DFT results

Task: estimate the r2SCAN result for Sc2Rh6C (Fm-3m, No. 225).
Answer: wavelength at the reflectance minimum 700 nm and reflectance R(λ_dip) 49 %

Q: What does HSE06 give for VMo2Te6 (C2/m)?
A: The calculated electronic band gap is 0.00 eV.